At the r2SCAN meta-GGA level, InLa₂O₂ (space group I4/mmm, No. 139) shows a net magnetic moment of 0.0 μB per atom.

At the r²SCAN+U level, V₂Ga₂O₇ (space group C2/c, No. 15) shows a net magnetic moment of 0.2 μB per atom.

At the r2SCAN meta-GGA level, Bi₂EuO₄Cl (space group P4/mmm, No. 123) shows a net magnetic moment of 0.0 μB per atom.

At the r²SCAN+rVV10 level, V₂S (space group P4/nmm, No. 129) shows a net magnetic moment of 0.0 μB per atom.

According to r²SCAN+U, RhCrGeO₆ (space group P4₂nm, No. 102) has a net magnetic moment of 0.1 μB per atom.

According to r2SCAN meta-GGA, infinite-layer NiLaO₂ has a net magnetic moment of 0.0 μB per atom.

At the r²SCAN+U level, V3O3(PO4) (space group R3m) shows a net magnetic moment of 0.5 μB per atom.

At the r2SCAN meta-GGA level, Sc₇NiCl₁₂ (space group R3̄, No. 148) shows a net magnetic moment of 0.1 μB per atom.

At the r2SCAN meta-GGA level, Al₈Cr₄Yb (space group I4/mmm, No. 139) shows a net magnetic moment of 0.0 μB per atom.

According to r²SCAN+U, MnBO₃ (space group C2/c, No. 15) has a net magnetic moment of 0.8 μB per atom.

At the r²SCAN+U level, MnSO₄·H₂O (space group C2/c, No. 15) shows a net magnetic moment of 0.0 μB per atom.

At the r2SCAN meta-GGA level, Ba3ZnRu2O9 (space group P63/mmc) shows a net magnetic moment of 0.0 μB per atom.

At the r2SCAN meta-GGA level, GdBiO3 (space group R-3) shows a net magnetic moment of 0.0 μB per atom.

At the r²SCAN+rVV10 level, Cu₄Bi₂Ca₃Sr₂O₁₂ (space group I4/mmm, No. 139) shows a net magnetic moment of 0.0 μB per atom.

At the r2SCAN meta-GGA level, Rb4CuSi2O7 (space group P-1) shows a net magnetic moment of 0.0 μB per atom.

According to r²SCAN+U, ZnNiSnF6 (space group P312) has a net magnetic moment of 0.0 μB per atom.

According to r²SCAN+U, Ti₄SrO₈ (space group P1̄, No. 2) has a net magnetic moment of 0.0 μB per atom.

At the r2SCAN meta-GGA level, Cr₄AlCuSe₈ (space group F4̄3m, No. 216) shows a net magnetic moment of 0.9 μB per atom.

At the r2SCAN meta-GGA level, V₂Sr₃H₂O₅ (space group Immm, No. 71) shows a net magnetic moment of 0.0 μB per atom.

According to r2SCAN meta-GGA, MgIrO4 (space group P21/c) has a net magnetic moment of 0.0 μB per atom.

At the r²SCAN+U level, CaLaMnSnO6 (space group P1) shows a net magnetic moment of 0.4 μB per atom.

According to r2SCAN meta-GGA, Sr2Cu(AsO4)2 (space group C2/m) has a net magnetic moment of 0.0 μB per atom.

At the r2SCAN meta-GGA level, CuSrP₂O₇ (space group P2₁/c, No. 14) shows a net magnetic moment of 0.0 μB per atom.

According to r²SCAN+U, U₃LiO₈ (space group Amm2, No. 38) has a net magnetic moment of 0.0 μB per atom.